Simulation summary

monoclinic PtSi₄Ti₃ in Pm, monoclinic, [001] axis strained uniaxially by +1.5% by rSCAN => near-Fermi-level density of states (DOS, window half-width ≈ 0.2 eV) 0.557 states/eV per atom
tetragonal Au₄Ca₂Ga₃Mg in P4̄m2, tetragonal by HSE12+SOC => near-Fermi-level density of states (DOS, window half-width ≈ 0.2 eV) 0.335 states/eV per atom
rhombohedral Cu₃Rh₂ in R3̄m, rhombohedral by HSEsol => near-Fermi-level density of states (DOS, window half-width ≈ 0.2 eV) 0.569 states/eV per atom
tetragonal Pt₆ScZn in P4/mmm, tetragonal by GGA-PBEsol => near-Fermi-level density of states (DOS, window half-width ≈ 0.2 eV) 0.729 states/eV per atom, Hill-averaged shear modulus G_H 100.3 GPa, polycrystalline Young's modulus (Hill) 263.6 GPa, second-order elastic constant C11 332.6 GPa, second-order elastic constant C12 185.0 GPa, second-order elastic constant C13 190.3 GPa
orthorhombic CuSn₂Te₃ in Immm, orthorhombic by GGA-PBEsol => near-Fermi-level density of states (DOS, window half-width ≈ 0.2 eV) 0.377 states/eV per atom
CoFe in P-3m1 by r²SCAN (remark: not the ground state) => near-Fermi-level density of states (DOS, window half-width ≈ 0.2 eV) 0.843 states/eV per atom, average Fermi velocity 3.027 10⁵ m/s, spin polarisation near the Fermi level -69.89 %, largest single-site spin moment (m_max) 2.780 Bohr magnetons [lab value: CoFe (Pm-3m): ordered moment 2.8 μB (for Fe, ordered alloy, approximate, neutron diffraction and magnetization)]
orthorhombic Al₅FeV₂ in Cmmm, orthorhombic, at p = 5 GPa by GGA-PBEsol => near-Fermi-level density of states (DOS, window half-width ≈ 0.2 eV) 0.696 states/eV per atom, spin polarisation near the Fermi level -3.52 %, largest single-site spin moment (m_max) 2.390 Bohr magnetons
cubic AlAuNi₂ in F4̄3m, cubic, lattice parameters set to Ni₂AuSn values by GGA-PBEsol => near-Fermi-level density of states (DOS, window half-width ≈ 0.2 eV) 0.723 states/eV per atom, average Fermi velocity 4.676 10⁵ m/s, largest single-site spin moment (m_max) 0.000 Bohr magnetons